Computed values

Calculations on Ca5AsCl7 (space group R-3m) with DFT (r2SCAN) yield an enthalpy of formation of -2.49 eV/atom.
With r²SCAN+U, we obtain for NiSrF6 (space group R-3) an enthalpy of formation of -2.66 eV/atom.
With r²SCAN+rVV10, we obtain for Na2CdGeS4 (space group I-4) an enthalpy of formation of -0.93 eV/atom.
Calculations on LaRbSe3 (space group Pmmn) with r²SCAN+rVV10 yield an enthalpy of formation of -1.64 eV/atom.
With DFT (r2SCAN), we obtain for clinopyroxene ZnSiO3 (space group C2/c) an enthalpy of formation of -2.46 eV/atom. Experimentally, it has a formation enthalpy of -1262 kJ/mol (monoclinic, 298 K).
Calculations on Zr2Sc3Si3 (space group P6_3/mcm) with DFT (r2SCAN) yield an enthalpy of formation of -0.79 eV/atom.
With DFT (PBEsol), we obtain for Pd4H3 (space group R-3m) an enthalpy of formation of -0.15 eV/atom.
With DFT (r2SCAN), we obtain for NaB5C (space group P4mm) an enthalpy of formation of -0.18 eV/atom.